Calculated properties

* gaseous AlMe2(OCH2CF3), name: dimethyl(2,2,2-trifluoroethoxo)aluminium: binary-encounter-Bethe (BEB) theory on G0W0 levels//ωB97X-D3(BJ) (remark: this method missed its lab check) peak total electron-impact ionization cross section 18.0 Å²
* gaseous ZrCl4(AsH3), name: (arsine)tetrachlorozirconium: binary-encounter-Bethe (BEB) theory on G0W0 levels//ωB97X-D3(BJ) (remark: not checked against measurements) peak total electron-impact ionization cross section 23.1 Å², electron energy at the peak of the ionization cross section 66 eV
* gaseous AsMe2(NiPr2), name: (diisopropylamino)dimethylarsine: binary-encounter-Bethe (BEB) theory on G0W0 levels//ωB97X-D3(BJ) (remark: this method missed its lab check) peak total electron-impact ionization cross section 31.4 Å²
* gaseous HCOOH, name: formic acid: binary-encounter-Bethe (BEB) theory on G0W0 levels//ωB97X-D3(BJ) (remark: this method missed its lab check) peak total electron-impact ionization cross section 5.42 Å²
* gaseous Li(allyl), name: (allyl)lithium: binary-encounter-Bethe (BEB) theory on G0W0 levels//ωB97X-D3(BJ) (remark: this method missed its lab check) peak total electron-impact ionization cross section 11.1 Å²
* gaseous Zr(OEt)3, name: triethoxozirconium: binary-encounter-Bethe (BEB) theory on G0W0 levels//ωB97X-D3(BJ) (remark: not checked against measurements) peak total electron-impact ionization cross section 28.9 Å², electron energy at the peak of the ionization cross section 76 eV
* gaseous InH2(tBu), name: (tert-butyl)dihydridoindium: binary-encounter-Bethe (BEB) theory on Hartree-Fock orbitals with an ωB97M-V threshold (remark: this method missed its lab check) peak total electron-impact ionization cross section 15.7 Å²
* gaseous ReO(NH2), name: amidooxorhenium: binary-encounter-Bethe (BEB) theory on G0W0 levels//ωB97X-D3(BJ) (remark: not checked against measurements) peak total electron-impact ionization cross section 10.5 Å², electron energy at the peak of the ionization cross section 74 eV
* gaseous S(NH2)2, name: diamidosulfur: binary-encounter-Bethe (BEB) theory on G0W0 levels//ωB97X-D3(BJ) (remark: this method missed its lab check) peak total electron-impact ionization cross section 9.56 Å²
* gaseous PdCp2, name: bis(cyclopentadienyl)palladium: binary-encounter-Bethe (BEB) theory on G0W0 levels//ωB97X-D3(BJ) (remark: not checked against measurements; a ground state's spin is unsure) peak total electron-impact ionization cross section 32.2 Å², electron energy at the peak of the ionization cross section 72 eV
* gaseous (SiMe2OMe)2O, name: 1,3-dimethoxytetramethyldisiloxane: binary-encounter-Bethe (BEB) theory on G0W0 levels//ωB97X-D3(BJ) (remark: this method missed its lab check) peak total electron-impact ionization cross section 29.8 Å²
* gaseous MgI(NH2), name: amidoiodomagnesium: binary-encounter-Bethe (BEB) theory on Hartree-Fock orbitals with an ωB97M-V threshold (remark: this method missed its lab check) peak total electron-impact ionization cross section 10.9 Å²